formula, space group, system, theory, remark, result
Cd5ZnS5Te, P3m1, "neutral S vacancy (site 2 of 5), 36-atom cell", r²SCAN, -, calculated max. energy gap near EF 0.442 eV; calculated HOMO-LUMO gap 0.442 eV
V₅S₈, "C2/m, no. 12", "S-site Te (site 2 of 3), 1 in every 16 substituted", r²SCAN, "doubtful: the cells may be in different spin or electronic states, so their differences needn't come from the stated change", energy of substitution 1.34 eV
RuPt (112̄0) surface, "P6̄m2, no. 187", thickness t = 5.5 Å, DFT-LDA, -, work function Φ 5.26 eV
UReB₃, "P6₃/mmc, no. 194", -, rMS-RPBEl, -, DOS within ~0.4 eV of EF 0.747 states/eV per atom
Hf₆C₅O (010) surface, "C2/m, no. 12", thickness t = 4.9 Å, HSE, doubtful: it includes the strain energy of another functional's geometry, surface energy 4.53 J/m^2
Hf₂MoWS₄Te₄, "Cm, no. 8", -, PET-OMAD-S (machine-learned potential), doubtful: it includes the strain energy of another functional's geometry, formation enthalpy -0.73 eV/atom
Sr₅Tl₃, "Fmmm, no. 69", "neutral Tl vacancy defect (10-fold site), supercell of 32 atoms", HSEsol, -, DOS within ~0.4 eV of EF 0.889 states/eV per atom
Mg₁₄InBi, "P6̄m2, no. 187", "neutral Mg vacancy defect (next to 1 Bi, 1 In and 10 Mg), 48-atom supercell, elemental reference states", HSE, doubtful: it includes the strain energy of another functional's geometry, ΔEf 0.51 eV
MgTaIr2, P4/mmm, -, OFR2, -, DOS within ~0.4 eV of EF 0.562 states/eV per atom
Pb₄S₃Se (100) surface, "P2₁/m, no. 11", thickness t = 7.9 Å, HSE, -, surface energy 0.29 J/m^2
AlSiTe, "R3̄m, no. 166", -, rVV10, -, conduction-band effective mass 0.29 m₀
Cd₅Zn₂S₇, "P1, no. 1", "Cd-site Al (site 5 of 5), 1 in every 10 substituted", r2SCAN+rVV10, -, energy of substitution 0.24 eV
GdScSi (100) surface, "I4/mmm, no. 139", thickness t = 8.3 Å, GGA-PBEsol, -, average nearest-neighbor distance 2.829 Å; height difference between the highest and lowest nuclei in the film 6.785 Å; closest atom–atom distance 2.681 Å
Ca₂Ru₃CoB₄, "P4̄m2, no. 115", -, HSE, -, DOS within ~0.4 eV of EF 0.232 states/eV per atom
Ba2HfOS3, Immm, "(010) surface, 7.5 Å film", TM, -, calculated VBM–CBM gap 1.18 eV
V₁₆ON, "Cmmm, no. 65", -, GAM, -, formation enthalpy -0.28 eV/atom
Hf₂TiO₆, "P4₂/mnm, no. 136", -, GW (G0W0 from r2SCAN), -, calculated VBM–CBM gap 4.52 eV
Mg2VI6, C2/m, "sheet, 2 layers", r2SCAN+D3(BJ), -, conduction-band effective mass 1.59 m₀
GaAl₅As₆, "P4̄m2, no. 115", "neutral antisite Ga on the Al sublattice (site 2 of 3), supercell of 48 atoms", DSH, -, calculated max. energy gap near EF 2.186 eV; calculated HOMO-LUMO gap 2.186 eV
CeRuSn (001) surface, "C2/m, no. 12", thickness t = 14.4 Å, r²SCAN, -, average nearest-neighbor distance 2.382 Å; height difference between the highest and lowest nuclei in the film 12.70 Å; closest atom–atom distance 2.139 Å
NbW₃C₄, "Fmm2, no. 42", -, DFT-LDA, doubtful: it includes the strain energy of another functional's geometry, formation enthalpy -0.24 eV/atom
NaNpCO₅ (100) surface, "Pmn2₁, no. 31", thickness t = 4.9 Å, GGA-PBEsol, -, average nearest-neighbor distance 1.594 Å; height difference between the highest and lowest nuclei in the film 6.982 Å; closest atom–atom distance 1.244 Å
Al6AsP5, R3, -, GGA-PBEsol, -, direction-averaged hole mass mh (harmonic mean) 0.419 m₀; median of the energy distribution of optical transitions 4.579 eV
W₃Ti₅Si₈, "Pmm2, no. 25", "neutral Si vacancy defect (site 3 of 4), 32-atom supercell, elemental reference states", HSE, doubtful: it includes the strain energy of another functional's geometry, ΔEf 2.81 eV